* the gas-phase dissociative ionization e⁻ + AlMe2F → AlMeF + CH3⁺ + 2 e⁻: CCSD(T)//ωB97X-D3(BJ) (remark: not checked against measurements) thermochemical threshold energy at 0 K 13.37 eV
* the gas-phase dissociative ionization e⁻ + TiCp(OH)3 → TiCp(OH)2⁺ + OH + 2 e⁻: B2GP-PLYP-D3(BJ)//ωB97X-D3(BJ) (remark: not checked against measurements) thermochemical threshold energy at 0 K 10.69 eV